DFT results

formula & symmetry & case & method & energy of formation [eV] \\
\hline
Li3Ga2 & R-3m & neutral Li-on-Ga antisite, 35-atom cell, Ga-rich & GGA-PBEsol & 1.28 \\